DFT results

## gas-phase reaction TeH(NiPr2) → Te + HNiPr2
transition-state theory on r2SCAN-D4//PBE0-D3(BJ) results
remark: not checked against measurements; the products need a change of spin
log10 of the high-pressure rate constant in s⁻¹ (200 °C): -0.4
log10 of the high-pressure rate constant in s⁻¹ (300 °C): 1.9
log10 of the high-pressure rate constant in s⁻¹ (400 °C): 3.6

## gas-phase reaction SiCl3(O2CH) → SiHCl3 + CO2
transition-state theory on PBE0-D3(BJ) results
remark: not checked against measurements
log10 of the high-pressure rate constant in s⁻¹ (200 °C): -11.8
log10 of the high-pressure rate constant in s⁻¹ (300 °C): -7.4
log10 of the high-pressure rate constant in s⁻¹ (400 °C): -4.4